Computed values

Aluminum replacing palladium (AlPd) (next to 4 Co, 5 Ni and 3 Pd) in Co₂Pd₃Ni₃ (#8) (sublattice concentration 1/9) was studied in HISS (remark: doubtful: the cells may be in different spin or electronic states, so their differences needn't come from the stated change), where its mean density of states in a window of roughly ±0.4 eV centred on E_F equals 0.266 states/eV per atom, its spin polarisation in the vicinity of the Fermi level equals -18.49 %, its total spin moment per cell equals 21.06 μB and its largest local spin magnetic moment μ_spin equals 2.062 μB.
Within r2SCAN meta-GGA, a neutral vacant nitrogen site (VN) in Hf₄BN₃ (#221) (32-site supercell) is found to have a mean density of states in a window of roughly ±0.4 eV centred on E_F of 0.259 states/eV per atom.
ordered Mg₀.₅Zn₀.₅Ga₃ (#123) was studied in r²SCAN+rVV10, where its mean density of states in a window of roughly ±0.4 eV centred on E_F equals 0.335 states/eV per atom.
Pt substituting for Ag (next to 3 Ga and 6 Sc) in ScAgGa (P31m) (1 in 9) was studied in r²SCAN+SOC, where its mean density of states in a window of roughly ±0.4 eV centred on E_F equals 0.399 states/eV per atom.
Within r²SCAN+SOC, Pd₃Te (#82) is found to have a mean density of states in a window of roughly ±0.4 eV centred on E_F of 0.410 states/eV per atom.
Within r2SCAN meta-GGA, cadmium replacing aluminum (CdAl) in Ca₂AlO₄ (#139) (sublattice concentration 1/5) is found to have a mean density of states in a window of roughly ±0.4 eV centred on E_F of 0.525 states/eV per atom.
Within HSE12s, a neutral yttrium antisite on the nickel site (YNi) in YNi₂Zn₃ (#191) (36-site supercell) is found to have a mean density of states in a window of roughly ±0.4 eV centred on E_F of 0.436 states/eV per atom.
Mg substituting for Pt in PtTe (R-3m) (12.5% Mg) was studied in optB88-vdW, where its mean density of states in a window of roughly ±0.4 eV centred on E_F equals 0.510 states/eV per atom.
Within r2SCAN meta-GGA, Sc₃FeAg₂ (#65) is found to have a mean density of states in a window of roughly ±0.4 eV centred on E_F of 0.712 states/eV per atom.
Bismuth replacing tin (BiSn) in Zr₅BSn₃ (#193) (sublattice concentration 1/12) was studied in HSEsol, where its mean density of states in a window of roughly ±0.4 eV centred on E_F equals 0.491 states/eV per atom.
Within r²SCAN-L, HfRu₃C (#221) is found to have a mean density of states in a window of roughly ±0.4 eV centred on E_F of 0.329 states/eV per atom.
A neutral vacant thallium site (VTl) in PdAgTl₂Cl₆ (#225) (40-site supercell) was studied in DFT (PBEsol), where its mean density of states in a window of roughly ±0.4 eV centred on E_F equals 0.223 states/eV per atom.